DFT results

| Crystal | Case | Method | Electron affinity [eV] |
|---|---|---|---|
| hafnium disulfide (HfS2) | substitutional Te on the S site (TeS) in a sheet, 1 in every 24 substituted | r2SCAN meta-GGA | 5.04 |